Calculated properties

C interface diffusion at the Cu(111) ∥ β-Si3N4(0001) CSL interface, 9:1 lattice match, 0° rotation, strains of -0.3% and -0.3% in Si3N4 / RPBE (remark: the same calculation in r2SCAN missed its lab check; an idealized interface) / interstitial C migration energy along [-101]: 1.52 eV / interstitial C migration energy along [1-21]: 1.52 eV
bare monoclinic WO3(001), etch step CHF3(g) → CHF2 (on 1 O) + F (on 1 W) (CHF3 breaking its C-F bond), 1.08 nm² cell / ωB97M-V//r2SCAN+rVV10 (remark: not checked against measurements) / ΔE_ads before reaction (negative if bound): -0.52 eV / reaction energy from the separated reactants to the product: -0.35 eV / net energy change ΔE from infinitely separated reactants to the lowest-energy product structure found for the same dissociation (whether or not bonded as in the equation): -0.62 eV
Hf2Si2O5N2 glass, reaction Si-O + HCl → Si-Cl + H-O of one molecule with one Si-O bond, one site picked for a low-lying TS, d(Si–O) = 1.61 Å, ∠Si–O–Si = 176°, attacked Si bound to 3 O + 1 N, leaving O to 2 Si / transition-state theory on r2SCAN+rVV10 (remark: not checked against measurements; a learned potential made the glass; may be several orders of magnitude too high; the search is unsure in glasses with a metal; includes the molecule's move from another atom, where it may react more easily; the attacked bond doesn't fully break; a higher saddle may lie on the way; no tunnelling or back reaction) / base-10 logarithm of the unimolecular rate constant in s⁻¹ for reaction of the pre-reactive complex at 25 °C: 0.3
bare amorphous Al2O3, etch step *AlBr + HBr(g) → *AlBr-Br + H (on 1 Br) (HBr splitting its H-Br bond; once the site has reacted with 1 HBr), at a site with one Al that starts bonded to O at 1.71, O at 1.79, O at 1.82 and Br at 2.27 Å, 1.11 nm² cell / r2SCAN+rVV10 (remark: one patch of a glass that a learned potential made) / change in zero-point energy from the adsorbed reactant to the transition state: -0.02 eV / transition-state ZPVE relative to that of the separated reactants: 0.01 eV / ZPE correction to the reactant adsorption energy: 0.03 eV
HfO2 (space group Pca21), Sc on Hf's site next to interstitial H, in its lowest form at each charge / HSE (remark: not checked against measurements) / P_min (q = 0), lowest principal value of the elastic dipole tensor Pij (P > 0 for expansion): -0.4 eV / second-largest principal component of the elastic dipole tensor for charge state 0 (positive if the defect expands the lattice): 2.5 eV / elastic dipole tensor, max. principal value (q = 0, > 0 for expansion): 4.7 eV
amorphous In-Ga-Zn-O (In:Ga:Zn = 1:2:1), In atom (neighbours O at 2.07, 2.08, 2.08, 2.10 and 2.63 Å; nearest metal Ga at 2.97 Å; 2.81 Å from the defect) at interstitial H (charge +1; as a hydroxyl; nearest metals Ga at 2.3 Å, Ga at 2.4 Å, In at 2.8 Å, Ga at 2.9 Å and In at 3.0 Å) / r²SCAN (remark: not checked against measurements; a learned potential made the glass; includes a lasting rearrangement of the glass; without the cell's charged background, about 0.2 eV higher per unit of positive charge; with the core hole its sign may differ) / initial-state contribution to the In 1s binding energy shift from the average over In atoms in the defect-free film: 0.56 eV / initial-state In 1s core-level shift (CLS) from the same atom's binding energy in the pristine structure: 0.54 eV
short-circuited Mo(110)/Hf0.5Zr0.5O2(001)/Mo(110) capacitor with a polar Pca2_1 film, 8 cation planes thick, ordered alloy, bcc Mo strained to fit the film, abrupt single-domain model, polarization relative to cubic fluorite, Ta replacing the metal in the top electrode's first plane, P pointing away from the top interface / r2SCAN+rVV10 (remark: not checked against measurements) / E⊥ in the film (normal to the film plane, negative if opposing P): 1.1 MV/cm
vanadium aluminum carbide (space group P6_3/mmc), interstitial O (O_{i}) diffusion, easiest diffusion direction, lying in (001) / r2SCAN+rVV10 + harmonic transition-state theory on rescaled r2SCAN geometries and vibrations (remark: not checked against measurements; one saddle of the network is mostly a move of host atoms, with an assumed prefactor) / log10 diffusivity (m²/s, T = 100 °C): -35.2 / log10 diffusivity (m²/s, T = 400 °C): -22.2 / log10 diffusivity (m²/s, T = 800 °C): -16.1 / Arrhenius activation energy Ea of diffusion at 400 °C: 2.17 eV / log10 of the diffusion pre-exponential factor D0 (m²/s) at 400 °C: -6.0
a-Si3N4 with 4.3 NH2/nm² and 4.3 NH/nm², etch step (*N)2(*NH)SiF + H2O(g) → (*N)2SiF(OH)···*NH2 (H2O adding across the Si-N back bond (to *NH)), reacting Si with initial Si–F 1.61 Å and Si–N 1.70, 1.78 and 1.82 Å, 1.16 nm² supercell / HSE06-D3(BJ)//r2SCAN+rVV10 (remark: r2SCAN+rVV10 missed its lab check on barriers; its edge-sharing tetrahedra may be unusually reactive; one patch of a glass that a learned potential made; one site of one small amorphous model; other bonds change too; the surface is metastable, as it has a lower form) / ΔE‡_rev: 4.02 eV
bilayer of GaSe-type GaInS2 (S-Ga-In-S from the bottom) on PtSe2 in AbC AccA stacking, stacking sequence read from the bottom up, capital letters denote anions, lattice-matched by strain / HSE06-D3(BJ) on r2SCAN+rVV10 geometries (remark: not checked against measurements) / electrostatic potential jump from the vacuum below to the vacuum above: -323.9 mV
amorphous In-Ga-Zn-O (In:Ga:Zn = 4:2:3), O atom (bonded to 3 In and 1 Zn; 3.63 Å from the defect) at an O vacancy with one H 3.4 Å away (charge -1; as H on metal; the missing O was bonded to 1 In, 1 Ga and 2 Zn; the metals nearest to the vacant site are In at 1.4 Å, In at 2.1 Å, In at 2.1 Å, Zn at 3.0 Å and Ga at 3.4 Å) / HSE06 on r2SCAN geometries (remark: such values missed their lab check; a learned potential made the glass; metals trap two of the electrons, and in HSE06 such forms are almost never as stable as charge +1) / ¹⁷O C_Q: -2.57 MHz
hafnon (hafnium silicate), F_{O}–Y_{Hf} pair, charge 0, atom: Y with 7 O at 2.15 to 2.39 Å and 1 F at 2.32 Å, part of the defect / PBEsol ΔSCF on r2SCAN geometries (remark: such values missed their lab check, which had only other elements) / ΔEB(Y 3d) relative to Y_Hf (q = -1): 0.61 eV
niobium trialuminide (space group I4/mmm), D0_22 structure, biaxial tension in (110) with ε₁₁ = ε₂₂, σ₃₃ = 0 along the plane normal / r²SCAN (remark: past the first instability in r2SCAN) / dilatation (V − V0)/V0 at ε_biaxial = 14%: 26.8 % / dilatation (V − V0)/V0 at ε_biaxial = 16%: 30.9 % / dilatation (V − V0)/V0 at ε_biaxial = 18%: 35.2 % / dilatation (V − V0)/V0 at ε_biaxial = 20%: 39.4 % / dilatation (V − V0)/V0 at ε_biaxial = 22%: 43.8 % / dilatation (V − V0)/V0 at ε_biaxial = 24%: 48.2 %
superlattice of alternating (110) layers of perovskite SrTiO3 and SrSnO3, layer thicknesses of 1 and 1 cation planes, no external stress, P21 phase, pseudocubic a ≤ b / DFT-LDA (remark: not checked against measurements; omits the quantum motion that keeps real SrTiO3 non-polar) / average polar displacement of Ti along a: 0.000 Å / avg. Ti polar shift ∥ b: 0.000 Å / mean polar displacement Δ_Ti along c: 0.135 Å / formal-charge ionic polarization: 10.6 μC/cm2
reaction AlH3(N(CH3)3)* → AlH3* + N(CH3)3* on Al/Rh-terminated RhAl(110) precovered with 3.0 CH2CHCH2 per nm², 1.01 nm² surface supercell / RPBE//rev-vdW-DF2 (remark: only an estimate, as no saddle converged) / activation barrier relative to the adsorbed reactant: 0.19 eV / transition-state level on the energy profile, with the gas-phase reactant as zero: -0.81 eV / change in transition-state energy from the clean surface, with both energies relative to the gas: 0.61 eV
pentamolybdenum trisilicide (space group I4/mcm), W5Si3-type phase, stretched in the [110] direction under uniaxial stress conditions / r²SCAN / strain energy at 1% tensile strain: 1.6 meV/atom / strain energy at 2.5% tensile strain: 9.8 meV/atom / strain energy at 5% tensile strain: 36.4 meV/atom / strain energy at 7.5% tensile strain: 75.2 meV/atom / strain energy at 10% tensile strain: 122.7 meV/atom
gaseous GeCl, name: chlorogermylidyne radical / binary-encounter-Bethe (BEB) theory on G0W0 levels//ωB97X-D3(BJ) (remark: not checked against measurements) / electron impact energy at maximum σ_ion: 56 eV
bare Ta(110), ordered monolayer of the carboxylic acid C7H6O2 (R-COOH → RCOO* + ½ H2, R = phenyl), 5.21 molecules per nm², 2 per cell / BEEF-vdW on rev-vdW-DF2 geometries (remark: this kind of calculation missed its lab check; such changes were mostly too negative; a carboxylate has bent over, and binds through its carbon too) / Φ_coated − Φ_uncoated: -1.18 eV
amorphous oxide of In and Ga in the atomic ratio 1:2, O atom (of a hydroxyl; neighbours In at 2.13 Å (which has 6 O), In at 2.19 Å (5 O), In at 2.30 Å (6 O); H at 1.000 Å; 1.0 Å from the defect) at interstitial H (charge +1; as a hydroxyl; nearest metals Ga at 2.5 Å, In at 2.6 Å, In at 2.6 Å, In at 2.9 Å and In at 2.9 Å), 1 eV broadening, energies calibrated against the measured ZnO peak / r2SCAN with a full core hole (remark: such values missed their lab check; a learned potential made the glass; includes a lasting rearrangement of the glass) / O K-edge absorption threshold (taken at a cross-section of 0.25 Mb): 533.15 eV / centroid energy of the O K-edge absorption spectrum between 528 and 548 eV: 539.69 eV / O K-edge XANES peak energy (peak 1 of 3): 534.3 eV / energy of the 2nd of 3 peaks in the O K-edge XANES: 539.5 eV / hν at O K-edge XAS peak 3 of 3: 544.3 eV
substitutional Mg on the Hf site in an a-HfO2/a-SiO2 stack between TiN(001) electrodes with an excess of 1.7 O per nm², distance 2.5 Å to the electrode's outermost atomic plane, interface 1 with amorphous HfO2, bonds to 1 N + 6 O, 8.6×10¹³ cm⁻² / LAK (remark: one site in one model; only its sign was checked against measurements) / change in the barrier to electrons at the gate electrode (positive when the effective work function goes up): 0.31 eV
V_Ga near the interface of pseudomorphic Al0.5Ga0.5N on GaN(0001), 6.2 Å into the GaN from interface 1 (Ga-face (0001) GaN against Al0.5Ga0.5N), site bonded to 4 N / TASK (remark: one site in one model; the same calculation in HSE06 missed its lab check) / effective correlation energy U (negative for negative-U behavior), charge state -1: 0.45 eV / effective correlation energy U (negative for negative-U behavior), charge state -2: 0.43 eV
protonolysis reaction WOF4(g) + PH3(g) → WO(PH2)F3(g) + HF(g) / transition-state theory with Eckart tunneling on PBE0-D3(BJ)//ωB97X-D3(BJ) (remark: the same calculation in ωB97M-V missed its lab check on rates) / decadic logarithm of the reaction rate constant in cm³ per molecule per second at 100 °C in the high-pressure limit: -28.0 / decadic logarithm of the reaction rate constant in cm³ per molecule per second at 200 °C in the high-pressure limit: -24.9 / decadic logarithm of the reaction rate constant in cm³ per molecule per second at 300 °C in the high-pressure limit: -22.8 / decadic logarithm of the reaction rate constant in cm³ per molecule per second at 400 °C in the high-pressure limit: -21.3
beta-gallium oxide, point defect Si_{O}, 3-coordinated O site next to two Ga_tet, uncharged, Si off-site in the optimized geometry, [defect] = 1x10^20 cm^-3, orientational average / PBEsol (partly with r2SCAN force constants) + T-matrix and Boltzmann transport (remark: the same calculation in r2SCAN missed its lab check) / κL (300 K, defect mass perturbation only): 16.8 W/m·K / phonon thermal conductivity at 300 K with defect-induced force-constant changes but no mass difference: 13.2 W/m·K
gaseous In(C5Me5)Me, name: methyl(pentamethylcyclopentadienyl)indium / G0W0@ωB97X-D3(BJ)//ωB97X-D3(BJ) (remark: not checked against measurements) / EB of occupied level 1 (numbered from the HOMO, degenerate levels grouped): 6.1 eV / EB of occupied level 2 (numbered from the HOMO, degenerate levels grouped): 7.5 eV / EB of occupied level 3 (numbered from the HOMO, degenerate levels grouped): 8.1 eV / EB of occupied level 4 (numbered from the HOMO, degenerate levels grouped): 9.5 eV / EB of occupied level 5 (numbered from the HOMO, degenerate levels grouped): 10.4 eV / EB of occupied level 6 (numbered from the HOMO, degenerate levels grouped): 11.4 eV